Computed values

[MACE-MPA-0 (machine-learned potential)] hexagonal Mg3IrGa3Ge2 (space group P-62m, #189): lowest ω_opt(Γ) (< 0 if imaginary) = 76.41 cm-1
[PET-OMAD-S (machine-learned potential)] orthorhombic Ag2CdTiSe2Te2 (space group Fmm2, #42): lowest ω_opt(Γ) (< 0 if imaginary) = 29.82 cm-1
[DFT (PBEsol)] monoclinic AlBiO3 (space group C2/m, #12), +1% biaxial strain in the (001) plane: lowest ω_opt(Γ) (< 0 if imaginary) = 68.79 cm-1
[DFT (PBEsol)] rhombohedral Ag3AuS2 (space group R32, #155): lowest ω_opt(Γ) (< 0 if imaginary) = 41.70 cm-1, average high-frequency dielectric constant = 9.261, polarization-averaged long-wavelength refractive index = 3.043
[PET-OMAD-S+D3(BJ) (machine-learned potential)] orthorhombic N2O (space group Pnma, #62), at 1 GPa: lowest ω_opt(Γ) (< 0 if imaginary) = 39.15 cm-1
[DFT (r2SCAN)] orthorhombic Ga3AlAs2Sb2 (space group Pmm2, #25), -0.8% biaxial strain in the (100) plane: lowest ω_opt(Γ) (< 0 if imaginary) = 54.85 cm-1
[PET-OMat-S (machine-learned potential)] trigonal WHfNbO6 (space group P312, #149): lowest ω_opt(Γ) (< 0 if imaginary) = 51.59 cm-1
[DFT (PBEsol)] orthorhombic SrCaPt2Mg (space group Imm2, #44), on the lattice of SrCaPt2Ga: lowest ω_opt(Γ) (< 0 if imaginary) = 79.10 cm-1
[DFT (r2SCAN)] YInSc2Al2N6 (space group Cm), +3% shear strain between [001] and [010]: lowest ω_opt(Γ) (< 0 if imaginary) = 134.3 cm-1, average high-frequency dielectric constant = 7.541, polarization-averaged long-wavelength refractive index = 2.746
[GFN1-xTB (tight binding)] GeSi3 (space group Cm): lowest ω_opt(Γ) (< 0 if imaginary) = 72.99 cm-1
[DFT (PBEsol)] tetragonal BaAu2InSn (space group I-4m2, #119): lowest ω_opt(Γ) (< 0 if imaginary) = 49.85 cm-1, basal-plane ρe-ph at 300 K = 17.97 μΩ·cm, c-axis electron-phonon resistivity at 300 K = 43.70 μΩ·cm, electron-phonon interaction constant lambda = 0.478, electron mean free path λ (300 K) = 7.154 nm
[BLYP] tetragonal Ca2AuMg (space group P4/mmm, #123): lowest ω_opt(Γ) (< 0 if imaginary) = 36.63 cm-1